Computed values

| Compound | Symmetry | Case | Method | Remark | Result |
|---|---|---|---|---|---|
| cubic AlGa7As8 | F-43m | B-for-Ga substitution (B_{Ga}), an ordered alloy, on the 4a site with 4 As neighbours at a mean 2.46 Å | r2SCAN | - | Bader charge on B for defect charge state q = 0 0.25 e |
| fluorinated monoclinic HfO2(-111), with 18.3 F per nm², after adding 3.1 HF per nm² | - | one impact of a neutral 25 eV Ar atom, incident along the normal, aimed at a point 0.1 Å from the highest Hf atom, on a line that passes 0.82 Å from F 1.7 Å above the top and 0.10 Å from Hf at the top, slab at 0 K, depths below the host's highest atom, negative above it | r2SCAN molecular dynamics | the total energy wasn't well conserved; one trajectory, not a mean | instantaneous projectile kinetic energy (t = 1.2 fs) 25.01 eV; instantaneous projectile kinetic energy (t = 7.1 fs) 24.86 eV; instantaneous projectile kinetic energy (t = 13 fs) 23.32 eV; instantaneous projectile kinetic energy (t = 20.4 fs) 14.65 eV; instantaneous projectile kinetic energy (t = 29.5 fs) 9.77 eV; instantaneous projectile kinetic energy (t = 39.8 fs) 5.52 eV |
| amorphous In-Ga oxide (In:Ga = 1:1) | - | O atom (bonded to 1 In and 2 Ga; 3.61 Å from the defect) at interstitial H (charge -1; as a hydroxyl; nearest metals Ga at 2.3 Å, Ga at 2.6 Å, In at 2.6 Å, Ga at 2.6 Å and In at 2.7 Å) | LAK on r2SCAN geometries | such values missed their lab check; a learned potential made the glass; metals trap two of the electrons, and in HSE06 such forms are almost never as stable as charge +1; includes a lasting rearrangement of the glass | oxygen-17 quadrupolar coupling C_Q 4.02 MHz |
| the aqueous oxidation of the Si-Si bond of SiH-Si at a corner of a ten-atom cage cut from silicon and capped with H, as on a (111) face (a cluster model of silicon) by ClO⁻ | - | 3 further explicit waters, etchant at 1 mol/L, multistep oxidation | ωB97M-V/C-PCM//B3LYP-D4 | this method missed its lab check; the change with temperature is unreliable; only the oxidant's O transfer was searched, and its Cl transfer may be much faster | common logarithm of the transition-state theory (TST) rate per bond per second in 1 molar etchant at 80 °C 2.7 |
| Ta on an Al site at the Σ5 (310)[001] symmetric tilt grain boundary of θ-phase CuAl2 | - | one solute atom per 0.91 nm² | r2SCAN | not checked against measurements | Rice-Wang change in cleavage work per impurity atom (negative when embrittling), impurity at its minimum-energy site on either cleaved surface 0.23 eV; solute-induced change in work of separation, with the solute at its most stable site on either fracture surface 0.04 J m⁻²; ΔE_seg,surf vs substitutional site in bulk CuAl2, most stable site on either fracture surface, negative if bound -0.17 eV |
| gaseous TiCpBr2 | - | name: dibromo(cyclopentadienyl)titanium | CCSD(T)//ωB97X-D3(BJ) | not checked against measurements; a large triples correction | ionization energy without geometry relaxation 7.58 eV |
| Ni3Si | Pm-3m | Au migration by the vacancy mechanism, on Ni's site, paired with a vacancy of Ni | r2SCAN | this method missed its lab check; an upper bound | diffusion activation energy at constant vacancy concentration 0.93 eV |
| β-Si3N4(0001) surface terminated with 6.0 NH2 and 6.0 NH per nm² | - | band of the symmetric N-H stretch of hydrogen-bonded NH2 bonded to Hf and Si (one mode per cell) at the reacting site before the step N-H* + N-HfCl3* → (N)2HfCl2* + HCl (earlier: HfCl4 binds at N-H and loses Cl as HCl), 1.5 nm² cell | r2SCAN+rVV10 | - | mean internuclear distance r of the bonds taking part in the stretch 1.021 Å; longitudinal interatomic force constant (Cartesian IFC) of the bond 38.2 eV/Å²; H-bond contact distance between H and Cl 2.29 Å |
| F-covered anatase TiO2(101) surface with 5.2 nm⁻² terminal and 5.2 nm⁻² bridging F | - | C atom (bonded to 3 H and C; C-C 1.49 Å) of intact adsorbed acetylacetone (enol), coverage 0.86 per nm² | r2SCAN on r2SCAN+rVV10 geometries | a bond of the surface opens | Bader charge on C in the ground state 0.00 e; final-state Bader charge of C, including the core-hole charge -1.12 e; increase in the adsorbate's Bader electron population with the core hole (an overestimate of the charge transfer) 0.14 |
| cubic germanium | Fd-3m | Co interstitial at the perfect screw (0°) dislocation, Burgers vector 1/2⟨110⟩, line along ⟨110⟩, core structure: glide set, reconstructed with a double period, one defect per 16.1 Å of line | HSE06 on r2SCAN geometries | the same calculation in r2SCAN missed its lab check in Si; an electronic state is unsure | binding energy to the dislocation, positive if they attract, Fermi level 48% of the way up the gap, charge 0 at the core and +1 in the bulk 0.21 eV; binding energy to the dislocation in charge state 0 (positive = attractive) 0.76 eV |
| orthorhombic Ru2Si | Pnma | N interstitial defect next to a vacancy on the Ru sublattice (N_{i}–V_{Ru}), vacancy on the 4c Ru site whose nearest neighbor is Si at 2.45 Å | r2SCAN + defect scattering theory | not checked against measurements | direction-averaged residual resistivity per atomic percent in the dilute limit 51.3 μΩ cm per at.%; a-axis residual resistivity per atomic percent in the dilute limit 66.0 μΩ cm per at.%; b-axis residual resistivity per atomic percent in the dilute limit 31.2 μΩ cm per at.%; c-axis residual resistivity per atomic percent in the dilute limit 56.7 μΩ cm per at.% |
| wurtzite aluminum nitride | P63mc | Li-for-Al substitution next to a Ti-for-Al substitution (Li_{Al}–Ti_{Al}), charge 0, spin 1/2, about Cs symmetry, nucleus: N with 4 Al at 1.89 to 1.90 Å, 2.89 Å from the atom with the most spin | r2SCAN on HSE06 geometries | in a test radical the isotropic part was over 25% off the all-electron value | a_iso(¹⁴N) 4.43 MHz; dipolar hyperfine coupling T of ¹⁴N (A∥ = A_iso + 2T) 2.71 MHz |
| H-covered Ru(0001) (θ = 1 ML, fcc sites) | - | F atom (bonded to C; one of 2 alike) of intact adsorbed CF2, coverage 0.99 per nm² | r2SCAN on r2SCAN+rVV10 geometries | at best metastable, as a reacted form is lower; a bond of the surface opens | Bader charge on F in the ground state -0.67 e; final-state Bader charge of F, including the core-hole charge 0.02 e; increase in the adsorbate's Bader electron population with the core hole (an overestimate of the charge transfer) 0.62; initial-state ΔBE(F 1s) range across like atoms (max − min) 0.14 eV |
| metathesis reaction WH3Cl3 + SiH4 → WH4Cl2 + SiH3Cl in the gas phase | - | - | ωB97X-D3(BJ) | - | molar activation entropy from infinitely separated reactants along the singlet reaction path at 1 bar and 298 K -141.3 J/(mol K); ΔZPVE from the separated reactants to the singlet TS 8.0 kJ/mol |
| the reaction CH2C* → CHC* + H* on Al-terminated Al3Ti(110) precovered with 10.7 C per nm² | - | 1.4 nm² cell | r2SCAN+rVV10//rev-vdW-DF2 | the same calculation in rev-vdW-DF2 missed its lab check on clean surfaces' barriers; the layer has a lower arrangement that the search missed; the surface itself rearranges; counts from the reactant's rearranged layer; may include a further rebuilding of the surface | ΔE_a,app (covered − clean), with gas-phase reference states -1.49 eV |
| cubic BAs | F-43m | Na on B's site, charge -2, Na relaxed off the site, like an interstitial beside a vacancy, no free-carrier scattering, 1e20 defects/cm³ | r2SCAN + T-matrix and Boltzmann transport | this method missed its lab check on dopants that give free carriers | lattice thermal conductivity κ_L at room temperature in the mass-only approximation for defect scattering 1070 W/(m K); lattice thermal conductivity at room temperature with defect scattering from force-constant changes only 97.9 W/(m K) |
| HZO | Pc | F-for-O substitution next to a La-for-Zr substitution (F_{O}–La_{Zr}), polar orthorhombic phase, Hf and Zr in alternate (001) planes, charge -1, spin 1/2, on the O site with 1 Hf and 2 Zr at a mean 2.11 Å, about C1 symmetry, nucleus: La with 7 O at 2.21 to 2.91 Å and 1 F at 2.45 Å, part of the defect, 4.02 Å from the atom with the most spin | DD-PBE0 on HSE06 geometries | this charge is never the stable one | integrated spin magnetization in the atom's Voronoi volume 0.001 electrons |
| (101) face of alpha-cristobalite SiO2 carrying 4.9 hydroxyls per square nanometre as single silanols | - | Cl atom (in ClCrO2; bonded to Cr) of the adsorbed product of the step O-H* + CrO2Cl2 → O-CrO2Cl* + HCl, coverage 0.61 per nm² | r2SCAN+rVV10 | the product may have lower forms | length of the Cl–Cr bond 2.11 Å; vertical offset Δz from the highest non-H atom of the pre-adsorption surface 2.6 Å |
| rhombohedral BaTiO3 | R3m | Pt on Ba's site | r2SCAN with HSE06 band edges | a charge may not be stable; such peaks were too low in GaN | emission peak energy for radiative electron capture in charge state +1 1.26 eV |
| the first transition state in the aqueous cleavage of the Zr-O bond of ZrF3-OZr(OH)3 (a cluster model of ZrO2) by H2O2 (keeping its O-O bond) | - | 3 further explicit waters, etchant at 1 mol/L, a path on which the metal first binds the new group; at this point: Zr-O forms | B3LYP-D4/C-PCM | - | modulus of the imaginary frequency ω_i 109 cm-1; attack angle relative to the bond to the leaving group 70 deg |
| gas-phase dissociation Co(CO)2(NO)(SMe2) → Co(CO)2(NO) + Me2S | - | - | PBE0-D3(BJ)//ωB97X-D3(BJ) | not checked against measurements | dissociation energy at 0 K 1.17 eV |
| bond scission in CH3OH* to give CH3* and OH* on Ir(111) with a pre-existing CH2CHCH2 adlayer of density 2.9 nm⁻² | - | 1.03 nm² cell | rev-vdW-DF2 | the program warned about an electronic state; a lower path, on which other bonds change too, may exist | r(C···O) of the scissile bond in the transition structure 2.29 Å; TS imaginary mode frequency with a frozen slab (absolute value) 377 cm-1; net Bader charge on the adsorbate in the activated complex -0.31 e; zero-point vibrational energy correction to the forward reaction barrier -0.14 eV |
| AlSb (space group F-43m) doped with 5.4×10²⁰ cm⁻³ Be occupying 3.12% of the Al sublattice | - | periodic array of neutral dopants, at the undoped r2SCAN+rVV10 lattice, no spin-orbit coupling | HSE06 on r2SCAN geometries | not checked against measurements | conduction band energy at the L point with respect to the CBM in the pristine host 0.191 eV; doping-induced shift of the L valley relative to the conduction band edge -0.004 eV; conduction valley offset ΔE_Γ from the band edge (undoped host) 0.527 eV; change in Γ-valley energy upon doping, measured from the conduction band edge -0.007 eV |
| rutile stannic oxide | P42/mnm | Tc-for-Sn substitution (Tc_{Sn}), charge +1, spin 1, about C2h symmetry, nucleus: Sn with 6 O at 2.05 to 2.14 Å, 3.73 Å from the atom with the most spin, mean of 4 alike | HSE06 | the isotropic part lacks core polarization | smallest-magnitude ¹¹⁹Sn A-tensor principal component -32.2 MHz; intermediate-magnitude principal component of the tin-119 hyperfine interaction -32.3 MHz; A(¹¹⁹Sn) principal value (largest in magnitude) -40.6 MHz |